Calculated properties

crystal & theory & remark & result \\
\hline
a single Au adatom on Au(111) under 1.5% of biaxial compression & r²SCAN+rVV10 & - & d$_{min}$(adatom–Au) at the lowest-energy adsorption site 2.69 Å; adatom height at the lowest-energy site, relative to the outermost atom of the clean surface 2.04 Å; Bader charge at the preferred adsorption site -0.08 e; magnitude of the Hirshfeld atomic spin population N↑ − N↓ of the adatom at the minimum-energy site 0.00 μB; ΔE(hcp − fcc) 0.019 eV \\
single W adatom on one layer of pseudomorphic Au on Ru(0001) & r²SCAN+rVV10 & functionals disagree on its spin; the added element's arrangement is assumed & shortest distance to an Au atom at the transition state of the lowest-barrier hop 2.68 Å; height above the topmost atom of the clean surface at the saddle point of the lowest-barrier hop 2.19 Å; Bader charge at the transition state for the most favourable hop 0.55 e; Hirshfeld spin moment (absolute value) of the diffusing adatom at the top of the lowest hopping barrier 4.07 μB \\
single Cu adatom on one layer of pseudomorphic Au on W(110) & r²SCAN+rVV10 & the added element's arrangement is assumed & d$_{min}$(adatom–Au) at the lowest-energy adsorption site 2.49 Å; adatom height at the lowest-energy site, relative to the outermost atom of the clean surface 1.75 Å; Bader charge at the preferred adsorption site 0.24 e; magnitude of the Hirshfeld atomic spin population N↑ − N↓ of the adatom at the minimum-energy site 0.00 μB \\